[diffusion Monte Carlo on cohesion (with LDA's fixed nodes, against r²SCAN+rVV10)] bromine pentafluoride (BrF5) (space group I4): DMC correction to the cohesive energy = -0.26 eV per atom
[diffusion Monte Carlo on cohesion (with LDA's fixed nodes, against r²SCAN+rVV10)] YNH2Te (space group Pnma): DMC correction to the cohesive energy = 0.03 eV per atom
[diffusion Monte Carlo on cohesion (with LDA's fixed nodes, against r²SCAN)] orthorhombic perovskite calcium zirconate: DMC correction to the cohesive energy = 0.02 eV per atom
[diffusion Monte Carlo on cohesion (with LDA's fixed nodes, against r²SCAN)] magnesium scandium selenide spinel: DMC correction to the cohesive energy = -0.06 eV per atom
[diffusion Monte Carlo on cohesion (with LDA's fixed nodes, against r²SCAN)] CaCN2 (space group R-3m): DMC correction to the cohesive energy = -0.11 eV per atom
[diffusion Monte Carlo on cohesion (with LDA's fixed nodes, against r²SCAN+rVV10)] NaH2SeI (space group Pmma): DMC correction to the cohesive energy = -0.01 eV per atom
[diffusion Monte Carlo on cohesion (with LDA's fixed nodes, against r²SCAN+rVV10)] ClF2 (space group P-1): DMC correction to the cohesive energy = -0.28 eV per atom
[diffusion Monte Carlo on cohesion (with LDA's fixed nodes, against r²SCAN)] T2-MgAl2C2 (space group P-3m1): DMC correction to the cohesive energy = -0.06 eV per atom